First-principles data

Zr4Rh7Ge6 (Im-3m) by DFT-r2SCAN => mean Bader basin volume (Zr) 13.3 Å³, mean Bader basin volume (Rh) 17.5 Å³, mean Bader basin volume (Ge) 15.9 Å³
Ca2IrPt3Ga4 (P-4m2) by DFT-r2SCAN => mean Bader basin volume (Ca) 13.5 Å³, mean Bader basin volume (Ir) 23.0 Å³, mean Bader basin volume (Pt) 26.0 Å³, mean Bader basin volume (Ga) 14.3 Å³
Ta2NbS6 (C2/m) by r²SCAN+rVV10 => mean Bader basin volume (Ta) 12.0 Å³, mean Bader basin volume (Nb) 12.5 Å³, mean Bader basin volume (S) 24.0 Å³
Cd3SeF4 (Cc) by DFT-r2SCAN => mean Bader basin volume (Cd) 16.8 Å³, mean Bader basin volume (Se) 32.8 Å³, mean Bader basin volume (F) 14.6 Å³